TMS-functionalized SiO2(101) (α-cristobalite, 2.4 OTMS and 2.4 OH per nm²), band of the antisymmetric deformation of CH3 bonded to Si (6 modes per cell) at the reacting site after the step O-H* + HfCl4 → O-HfCl3* + HCl, supercell cross-section 1.6 nm²; DFT (PBEsol) (remark: such values missed their lab check in r2SCAN+rVV10; one of several forms of this termination; the product may have lower forms); intensity-weighted mean harmonic frequency 1375 1/cm